Computed values

Crystal  Space group  System  Method  Remark  Result
gaseous OsCl4  -  name: osmium tetrachloride  binary-encounter-Bethe (BEB) theory on G0W0 levels//ωB97X-D3(BJ)  not checked against measurements; a ground state's spin is unsure  total electron-impact ionization cross section at 100 eV 18.2 Å²; total electron-impact ionization cross section at 200 eV 14.2 Å²; total electron-impact ionization cross section at 500 eV 8.19 Å²; total electron-impact ionization cross section at 1000 eV 4.93 Å²
TiO2 in the rutile structure with Ti partially replaced by Sc and Sb (1 and 1, respectively, in 16 formula units)  -  lowest arrangement found, stress-free, space group Fmm2, the ideal rutile cell's axes a ≤ b  r2SCAN+rVV10  this method missed its lab check; functionals disagree on whether it's polar; the cell is polar, so this may be a frozen ferroelectric's response; its symmetry isn't settled; undoped rutile TiO2 comes out much too soft  soft-mode frequency along a 10 cm-1; soft-mode frequency along b 10 cm-1; soft-mode frequency along c 45 cm-1; soft-mode share of the ionic permittivity along a 0.84; soft-mode share of the ionic permittivity along b 0.84; soft-mode share of the ionic permittivity along c 0.80
Rh substituting for one Nb atom at a depth of 1.2 Å in Si-terminated NbSi2(10-12)  -  -  rev-vdW-DF2  this method missed its lab check on pure metals  substitution energy (Rh taken from solid Rh, Nb returned to solid Nb) -0.06 eV; segregation energy (from the like site 4.1 Å deep, negative if this site is favored) -0.95 eV
4H-carborundum  P63mc, hexagonal  Mo interstitial defect, 4H polytype, charge +1, spin 1/2, about C3v symmetry, nucleus: Si with 4 C at 1.88 to 1.89 Å, 3.67 Å from the atom with the most spin, mean of 3 alike  PBEsol on HSE06 geometries  the isotropic part lacks core polarization  isotropic ²⁹Si hyperfine coupling a -10.4 MHz; axial ²⁹Si hyperfine coupling b (A∥ = a + 2b) -1.21 MHz
α-quartz SiO2  P3221  Al on Si's site next to Sn on Si's site, charge 0, C1 symmetry, atom: the defect's Al, with 4 O as neighbours  r2SCAN meta-GGA  -  on-site force constant (stiffest axis, with all other atoms held) 36.7 eV/Å²; on-site force constant (middle axis, with all other atoms held) 25.5 eV/Å²; on-site force constant (softest axis, with all other atoms held) 15.0 eV/Å²
O-deficient, Pr-doped monoclinic Hf0.5Zr0.5O2 (P21/c), 6.25% of cation sites holding Pr and 1.56% of O sites empty for charge neutrality  -  stress-free, one quasi-random Hf15Zr15Pr2O63 cell  r2SCAN+rVV10  -  mean static permittivity (at fixed strain) 18.7; lowest principal static permittivity (at fixed strain) 15.6; middle principal static permittivity (at fixed strain) 19.5; highest principal static permittivity (at fixed strain) 21.1
antipolar orthorhombic Pbca HfO2 with cation fractions of 6.25% lanthanum and 6.25% phosphorus  -  stress-free, one quasi-random Hf28La2P2O64 cell  r2SCAN+rVV10  not checked against measurements  shortest edge of the pseudocubic cell 5.090 Å; middle edge of the pseudocubic cell 5.105 Å; longest edge of the pseudocubic cell 5.243 Å
OH-terminated amorphous Al2O3 (7.2 OH nm⁻²)  -  N atom (in C12H31MoN4; bonded to 2 C and Mo; accepting an H bond from O) of reacted Mo(NtBu)2(NMe2)2 (turned into C12H31MoN4 (with H from the slab, on O)), coverage 0.45 per nm²  PBEsol ΔSCF on r2SCAN+rVV10 geometries  not checked against measurements; one small patch, and a learned potential made the glass; the surface is metastable, as it has a lower form; other products may be lower  core-level N 1s binding-energy shift (relative to N bonded to 2 C and Mo in gaseous Mo(NtBu)2(NMe2)2) 0.29 eV
thermal ALD of CuAl2 on Al/Cu-terminated θ-CuAl2(101) from Cu(P(CH3)3)Cp, then AlH3(N(CH3)3)  -  doses: 10 Pa for 2 s then 100 Pa for 10 s, with 5 s purges  a mean-field microkinetic model on rev-vdW-DF2 (worse than guessing on published processes)  this model missed its lab check; the precursor already loosens a ligand as it lands; the model has no sink for the precursor's carbon, so any that stays limits growth; saturation is unsure, as dense layers rebuild the surface; unlimited, CVD-like growth from an endless supply of gas, off the film's composition, with solid C favoured; the amount may depend on the film's assumed reach; the co-reactant alone keeps depositing its own metal  net Al growth per cycle (100 °C) 10000 atoms/nm²; net Cu growth per cycle (100 °C) 33 atoms/nm²; net Al growth per cycle (200 °C) 970000 atoms/nm²; net Cu growth per cycle (200 °C) 34 atoms/nm²; net Al growth per cycle (300 °C) 8.7e+06 atoms/nm²; net Cu growth per cycle (300 °C) 40 atoms/nm²
diamond cubic elemental silicon  -  H interstitial defect paired with a S substitutional, charge 0, spin 1/2, about C3v symmetry, nucleus: Si with 4 Si at 2.36 to 2.37 Å, 5.91 Å from the atom with the most spin, mean of 6 alike  r2SCAN on HSE06 geometries  the cell is far too small for this state  net spin on the atom (in its Voronoi cell) 0.009 electrons
otherwise clean Ge(001)-(2×1) surface  -  reaction SiH2Cl* → SiH2* + Cl* (decomposition of an adsorbed fragment; the group's Cl moves to a surface Ge atom that is three or more bonds from its site, and its Si atom bonds to a surface Ge atom that is two bonds from its site) at the two atoms of one dimer (Ge-SiH2Cl and Ge-Cl), 2.56 nm² cell  transition-state theory on r2SCAN+rVV10  this method missed its lab check on barriers; a higher saddle may lie on the way; a state with two lone dangling bonds may have a lower, spin-polarized form; other bonds change too; the reference surface relaxed to a lower form  log10 of the rate constant of crossing the barrier in s⁻¹ (300 °C) 0.2; log10 of the rate constant of crossing the barrier in s⁻¹ (400 °C) 2.0; log10 of the rate constant of crossing the barrier in s⁻¹ (500 °C) 3.3
pristine Mo(110)  -  band of the antisymmetric C-H stretch of CH3 bonded to C (4 modes per cell) at the reacting site after the step AlMe2(OiPr) → AlMe(OiPr)* + Me*, 1.1 nm² cell  r2SCAN+rVV10  not checked against measurements; the product may have lower forms  infrared intensity (per cell, field normal to the surface) 9.7 km/mol
adsorbed SiHCl3 → adsorbed SiHCl2 + adsorbed Cl on Co/Si-terminated CoSi(100) bearing 1.3 iPr-amd ligands per nm²  -  1.56 nm² cell, iPr-amd: N,N'-diisopropylacetamidinate  harmonic transition-state theory on optB88-vdW//rev-vdW-DF2  the same calculation in rev-vdW-DF2 missed its lab check on clean surfaces' barriers; any barrier to entering the layer is left out; the saddle is mainly another motion than the bond's breaking  log10 of the reaction probability per collision from the gas (300 °C, if the layer doesn't block it) -0.2
amorphous indium gallium zinc oxide with an atomic ratio of In:Ga:Zn = 2:1:1  -  Ga atom (bonded to 4 O; 3.68 Å from the defect) at interstitial H (charge -1; as H on metal; nearest metals In at 1.8 Å, In at 1.9 Å, Zn at 2.7 Å, Zn at 3.0 Å and In at 3.2 Å)  HSE06 on r2SCAN geometries  such values missed their lab check; a learned potential made the glass; usually not the lowest form at this charge; the sign means little, as η is near 1  quadrupole coupling C_Q of ⁷¹Ga -13.6 MHz
amorphous Ga-Zn oxide (Ga:Zn = 5:1)  -  O atom (bonded to 1 Ga and 2 Zn; to 2 Ga and 2 Zn without the defect; 2.48 Å from the defect) at an O vacancy holding one H (charge +1; as H on metal; the missing O was bonded to 2 Ga and 1 Zn; nearest metals Ga at 1.8 Å, Ga at 2.2 Å, Zn at 2.4 Å, Ga at 2.9 Å and Ga at 3.1 Å)  r2SCAN meta-GGA  such values missed their lab check; a learned potential made the glass  quadrupole coupling C_Q of ¹⁷O 3.68 MHz; field-gradient asymmetry η 0.38
second transition state in the aqueous cleavage of the Si-O bond of Si(OH)3-OH by acid hydrolysis with H3O⁺  -  2 further explicit waters, etchant at 1 mol/L, associative path; at this point: Si-O breaks and H transfer  ωB97M-V/SMD//B3LYP-D4  -  Si-O Wiberg bond order (bond to the leaving group) 0.28; intrinsic atomic orbital charge on the central Si 1.91 e; intrinsic atomic orbital charge on the leaving O -0.69 e
solid Ti(C12H21Si)2 (C12H21Si has SMILES Cc1c(C)c([Si](C)(C)C)[c-](C)c1C)  -  molecular crystal, space group Cmce, 2 formula units per primitive cell  r2SCAN+rVV10//rev-vdW-DF2  the same calculation in rev-vdW-DF2 missed its lab check on differences between like compounds  static sublimation energy (no vibrations) 125.4 kJ/mol; sublimation enthalpy at 298 K (estimated as the static energy minus 2RT) 120.5 kJ/mol
pristine Rh(111)  -  band of the Mo-F stretch of F bonded to Mo and Rh (mixed with the skeletal bend at Rh bonded to F and 9 Rh; the lower in wavenumber of 2 such; one mode per cell) at the reacting site after the step MoF6 → MoF5* + F*, 1.0 nm² cell  rev-vdW-DF2  the product may have lower forms  mean length of the stretching bonds 2.055 Å
bulk diffusion of B in Ir  -  -  r2SCAN meta-GGA  this method missed its lab check  energy of the substitutional B above the most stable state of B there 0.61 eV; energy of the interstitial B above the most stable state of B there 0.00 eV
amorphous indium gallium zinc oxide with an atomic ratio of In:Ga:Zn = 1:2:1  -  O atom (bonded to 1 In and 2 Ga; to 2 Ga without the defect; 3.12 Å from the defect) at an O vacancy (charge +2; the missing O was bonded to 1 In and 2 Zn; nearest metals Zn at 2.0 Å, In at 2.0 Å, Zn at 2.1 Å, Ga at 3.5 Å and In at 3.7 Å)  r2SCAN meta-GGA  not checked against measurements; a learned potential made the glass; includes a lasting rearrangement of the glass; without the cell's charged background, about 0.2 eV higher per unit of positive charge; with the core hole its sign may differ  initial-state O 1s binding-energy shift (relative to its element's mean in the defect-free film) 0.36 eV; initial-state O 1s binding-energy shift (relative to the same atom without the defect) 0.14 eV
greenockite (cadmium(II) sulfide)  -  substitutional Ba on the Cd site, in the growth that favours it most, with chemical potentials relative to the elements of -3.43 eV for Ba and 0 eV for Cd  r2SCAN+rVV10 with HSE06 band edges  not converged with the cell's size; not checked against measurements  formation energy with Fermi level at valence band top (charge +1) 2.22 eV; formation energy with Fermi level at valence band top (charge 0) 1.25 eV
amorphous indium gallium zinc oxide with an atomic ratio of In:Ga:Zn = 3:1:2  -  O atom (bonded to 1 In, 1 Ga and 2 Zn; 2.97 Å from the defect) at interstitial H (charge +1; as a hydroxyl; nearest metals Zn at 2.3 Å, Zn at 2.5 Å, Zn at 2.8 Å, Ga at 3.1 Å and Zn at 3.1 Å)  r2SCAN meta-GGA  such values missed their lab check; a learned potential made the glass; the sign means little, as η is near 1  quadrupole coupling C_Q of ¹⁷O 3.06 MHz; field-gradient asymmetry η 0.92
zinc-blende indium monophosphide  F-43m, cubic  P vacancy paired with substitutional Si on the In site, in its lowest form at each charge  r2SCAN meta-GGA  -  relaxation volume (charge 0) -27.0 Å³; slope of the formation energy with tensile biaxial strain in the (001) plane (charge 0, minimum over orientations) 72 meV/%; slope of the formation energy with tensile biaxial strain in the (001) plane (charge 0, maximum over orientations) 169 meV/%; slope of the formation energy with tensile strain under uniaxial stress along [110] (charge 0, minimum over orientations) -4 meV/%; slope of the formation energy with tensile strain under uniaxial stress along [110] (charge 0, maximum over orientations) 152 meV/%
ordered Ga0.875Al0.125As  F-43m, cubic  substitutional Sb on the Al site, an ordered alloy  DD-RSH-CAM  -  zero phonon line (hole capture at charge +1) 0.89 eV; relaxation energy (hole capture at charge +1) 0.21 eV; mean phonon energy (hole capture at charge +1) 23 meV; lower bound on the Huang Rhys factor (hole capture at charge +1) 9.0; classical barrier to nonradiative capture (hole capture at charge +1) 0.54 eV; emission peak if radiative (hole capture at charge +1) 0.68 eV
amorphous In-Zn oxide (In:Zn = 1:1)  -  O atom (bonded to 2 In and 2 Zn; to 1 In and 3 Zn without the defect; 1.90 Å from the defect) at an O vacancy with one H 3.6 Å away (charge -1; as H on metal; the missing O was bonded to 1 In and 3 Zn; the metals nearest to the vacant site are In at 2.0 Å, Zn at 2.1 Å, In at 2.4 Å, In at 2.6 Å and Zn at 3.1 Å)  HSE06 on r2SCAN geometries  such values missed their lab check; a learned potential made the glass; it may ionize in a larger cell; metals trap two of the electrons, and in HSE06 such forms are almost never as stable as charge +1  quadrupole coupling C_Q of ¹⁷O 2.61 MHz
Ga-Zn-O in the amorphous phase (Ga:Zn at. ratio 2:1)  -  Ga atom (bonded to 4 O; 3.40 Å from the defect) at an O vacancy holding one H (charge +1; as H on metal; the missing O was bonded to 2 Ga and 1 Zn; nearest metals Zn at 1.7 Å, Ga at 1.8 Å, Ga at 3.1 Å, Ga at 3.3 Å and Ga at 3.3 Å)  HSE06 on r2SCAN geometries  such values missed their lab check; a learned potential made the glass; the sign means little, as η is near 1  quadrupole coupling C_Q of ⁷¹Ga 16.7 MHz
Al7BN8  Cm, monoclinic  substitutional Au on the Al site, an ordered alloy, on the 4b site with 4 N neighbours at a mean 1.90 Å  DD-RSH-CAM  -  distance from the Au atom to its nearest neighbour, N (charge +2) 2.07 Å; displacement of the Au atom from the lattice site (charge +2) 0.49 Å; distance from the Au atom to its nearest neighbour, N (charge +1) 2.05 Å; displacement of the Au atom from the lattice site (charge +1) 0.53 Å; distance from the Au atom to its nearest neighbour, N (charge 0) 2.07 Å; displacement of the Au atom from the lattice site (charge 0) 0.55 Å
gas-phase dissociative ionization e⁻ + SiMe3(OtBu) → SiMe2(OtBu)⁺ + CH3 + 2 e⁻  -  -  CCSD(T)//ωB97X-D3(BJ)  not checked against measurements  thermochemical threshold energy at 0 K 9.72 eV
the aqueous cleavage of the Ge-Si bond of GeH(OH)2-SiH3 (a cluster model of SiGe) by HF with H3O⁺  -  3 further explicit waters, etchant at 1 mol/L, its parts already together, an alternative to the lowest path found, associative path  ωB97M-V/SMD//B3LYP-D4  this method missed its lab check; ωB97M-V's barriers for Ge and SiGe are far above those from measured etch rates  Gibbs energy barrier at 25 °C (largest rise from the reactants or any minimum reached first) 181.4 kJ/mol
hydroxylated (-111) surface of monoclinic HfO2 with 2.3 terminal and 2.3 bridging OH groups per nm²  -  surface O atom (bonded to 2 Hf, and to C of the adsorbate; 0.9 Å below the adsorbate-free surface's top heavy atom) beside intact adsorbed CF2, coverage 0.76 per nm²  r2SCAN ΔSCF on r2SCAN+rVV10 geometries  its lab check passed, but had no case like this; at best metastable, as a reacted form is lower; a bond of the surface opens  core-level O 1s binding energy (from the vacuum level of the adsorbate-free surface, calibrated to one measured line) 536.88 eV; core-level O 1s binding-energy shift (relative to the substrate's own line) 1.67 eV; initial-state part of the O 1s shift (relative to the substrate's own line) 1.08 eV; final-state (screening) part of the O 1s shift (relative to the substrate's own line) 0.59 eV
amorphous In-Ga-Zn oxide (In:Ga:Zn = 2:1:3)  -  Ga atom (with a share of the trapped electrons; neighbours O at 1.87, 1.90 and 1.93 Å; nearest metal Zn at 2.69 Å; 1.65 Å from the defect) at an O vacancy (charge 0; the missing O was bonded to 1 In, 1 Ga and 1 Zn; nearest metals Ga at 1.7 Å, Zn at 1.7 Å, In at 2.2 Å, In at 3.0 Å and Zn at 3.3 Å)  r2SCAN ΔSCF  not checked against measurements; a learned potential made the glass  core-level Ga 2p binding-energy shift (relative to its element's mean in the defect-free film) -0.59 eV
HfB2  P6/mmm  N trapped at a vacancy of B, N next to 2 B, including the vacancy's formation, N taken from NH3 with release of H2, removed B referred to the pure element  RPBE on rescaled r2SCAN geometries  not checked against measurements  solution energy (without zero-point energy) 4.80 eV; solution energy (with zero-point energy from r2SCAN) 4.37 eV